Computed values

We ran vdW-DF2 on Ti₂KF₇ [Cmmm] and found that its electronic DOS in a window of about ±0.4 eV centered on the Fermi energy is 0.379 states/eV per atom, its near-E$_F$ spin polarization is 97.41 % and its highest spin moment of any atom is 0.900 Bohr magnetons.

When ordered Cd$_{0.25}$Hg$_{0.75}$S [I-42m] is calculated with HSE, the calculated width of the largest electronic gap close to E$_F$ is 0.800 eV and the calculated energy separation between the highest filled and lowest empty states is 0.800 eV.